Computed values

When Mg2Hg2Se3Te (P3m1) (+1% biaxial strain parallel to (0001)) is calculated with r2SCAN+D4, the volume is 29.6 Å³/atom.
When Bi6S2Se2Te5 (C2/m) is calculated with r2SCAN+D3(BJ), the formation energy is -0.34 eV/atom.
We ran DFT-HSE06 on ScBiS2 (C2/c) (uniaxial strain ε = -0.8% along [010]) and found that its density of states within about 0.2 eV of the Fermi level is 0.120 states/eV per atom, its energy relative to the unstrained cell is 0.443 meV/atom and its uniaxial stress, positive in tension is -0.684 GPa.
We ran DD-RSH-CAM on NaBaLaCl6 (P3) and found that its calculated band gap is 7.93 eV.
When Th2NBiO (P3m1) is calculated with DFT-HSE06 (remark: doubtful: it includes the strain energy of another functional's geometry), the formation energy is -2.10 eV/atom.
When SrMg2Rh (R3m) is calculated with DFT-HSE06 (remark: doubtful: it includes the strain energy of another functional's geometry), the formation energy is -0.30 eV/atom.
We ran vdW-DF3-opt2 on Ba3SeTe2 (Immm) and found that its hole mass (harmonic mean over directions) is 0.410 m_e.
We ran DFT-HSE06 on Rb4TlBr5 (I4) and found that its electron effective mass is 0.62 m_e.